insertion reaction PtCl₂(CO)₂ + SiHCl → Pt(SiHCl₂)Cl(CO)₂ in the gas phase | ωB97X-D3(BJ) | interatomic distance of the former Pt–Cl bond in the product: 3.54 Å | Mayer's bond order for the ruptured platinum-chlorine bond in the reaction product: 0.03 | r_Pt–Si (new bond, product geometry): 2.34 Å | Mayer bond order of the new Pt-Si bond in the product: 0.84 | r_Si–Cl (new bond, product geometry): 2.05 Å | Mayer bond order of the new Si-Cl bond in the product: 1.16